Computed values

TASK run on (V_O + F) complex near the SiO2/4H-SiC interface, polar faces, in a-SiO2 3.1 Å from interface 1, the Si-face 4H-SiC(0001)/a-SiO2 interface (remark: one site in one model; the same calculation in HSE06 missed its lab check) finished: (+1/0) charge transition level above the VBM of 4H-SiC = 1.96 eV, (0/-1) charge transition level above the VBM of 4H-SiC = 2.94 eV
HSE06 run on carbon interstitial (C_i) in the vicinity of the Al2O3–4H-SiC(0001) interface, C-face (000-1) 4H-SiC/a-Al2O3 interface 2, 1.7 Å into the Al2O3, 1 Al + 2 O bonds when charged 0, 2 Al + 1 O bonds when charged -4 (remark: one site in one model; one charge is only metastable; the glass itself may hold the carrier; includes a wider rearrangement of the stack; involves a charge that breaks a bond of the interface's own; the defect moves or rebonds away from this site; not converged with the cell's size; this method missed its lab check) finished: (-2/-3) charge transition level above the VBM of 4H-SiC = 3.21 eV, (-2/-3) level below E_C of 4H-SiC = -0.07 eV, E_t − E_v (-2/-3), a-Al2O3 = 5.50 eV, depth of the (-2/-3) defect level below the conduction band edge of amorphous Al2O3 = -0.06 eV